According to HSE06, a neutral barium vacancy (20-fold site) in Ba3Pt7Cu2 (space group R-3m, no. 166) (36-atom cell) has a N(E) within ~0.4 eV of EF of 0.298 states/eV per atom.
According to LDA, a neutral zirconium vacancy in Zr2MoSi6 (space group C222, no. 21) (36-atom cell) has a N(E) within ~0.4 eV of EF of 0.350 states/eV per atom.
According to HSE06, the (100) surface of YGa4 (space group Imma) (8.8 Å film) has a calculated energy gap of 0.0 eV.
At the PBEsol level, Co2PdNi2(110) (space group I4/mmm, no. 139) (7.2 Å film) shows an E_vac − EF of 4.9 eV.
According to r²SCAN, the (10-10) surface of MgAu2AgAl2 (space group P-3m1) (11.6 Å film) (remark: doubtful) has a N(E) within ~0.2 eV of EF of 0.280 states/eV per atom.
At the r2SCAN+D3(BJ) level, the (10-10) surface of Ca3RhIn3Ge2 (space group P-62m) (19.0 Å film) shows a calculated energy gap of 0.0 eV.
According to LDA, Ti3Nb2Al2 (space group R-3m, no. 166) has a N(E) within ~0.2 eV of EF of 1.219 states/eV per atom.
According to PBEsol, La substituting for Ca in CaC6 (space group P63/mmc) (1 in 8) has a N(E) within ~0.4 eV of EF of 0.209 states/eV per atom.